Simulation summary

Si(001) with an overlayer of SiO₂, O atom (bonded to 2 Si at 1.63 Å with an angle of 128°; 3.4 Å from the defect's centre; 4.7 Å into the amorphous SiO2 from the interface) at a Si dangling bond (backed by three O) (charge 0; spin moment 1 μB; 3.1 Å into the amorphous SiO2 from the interface) in a stack
functional: PBEsol ΔSCF on HSE06 geometries
remark: atoms' shifts narrowly missed their lab check; one small model of the interface
initial-state part of ΔE_B(O 1s) w.r.t. the mean E_B of interior sites in amorphous SiO₂ with the defect absent: 0.11 eV
final-state contribution to the O 1s core-level shift relative to the mean line inside defect-free amorphous SiO₂: -0.13 eV

α-cristobalite SiO2(101) with 4.9 single silanols per nm², O atom (in a molecule with no bond to the surface; bonded to H and O; accepting an H bond from O, donating an H bond to O) of intact adsorbed H2O2, coverage 0.61 per nm²
functional: r²SCAN ΔSCF on r²SCAN+rVV10 geometries
remark: its lab check passed, but had no case like this
O 1s initial-state shift vs. the substrate line: 1.88 eV

clean monoclinic HfO₂(-111) surface, O atom (in C5HF6O2; bonded to C, and to Hf of the surface; one of 2 alike) of reacted hexafluoroacetylacetone (enol) (split into C5HF6O2 (on Hf) and H (on O)), coverage 0.76 × 10¹⁴ cm⁻²
functional: r²SCAN ΔSCF on r²SCAN+rVV10 geometries
remark: not checked against measurements; other products may be lower
initial-state part of the O 1s shift (relative to O bonded to C in gaseous Hhfac): -0.12 eV

bare α-Al₂O₃ (0001) substrate, surface O atom (bonded to 3 Al, and to Mo of the adsorbate; 0.2 Å below the adsorbate-free surface's top heavy atom) beside the adsorbed product of the step MoF6 → MoF5* + F*, coverage 0.73 × 10¹⁴ cm⁻²
functional: r²SCAN ΔSCF on r²SCAN+rVV10 geometries
remark: its lab check passed, but had no case like this; the product may have lower forms
O 1s initial-state shift vs. the substrate line: 1.79 eV